Crystal	System	Theory	Remark	Segregation energy from a substitutional site in bulk Rh (negative if bound) [eV]
Mn solute atom in the Σ9 (221)/[1-10] symmetric tilt GB of face-centred cubic Rh	solute swapped for a Rh atom 0.6 Å from the plane of the boundary, one per 0.87 nm² of boundary area	r2SCAN	this method missed its lab check	0.08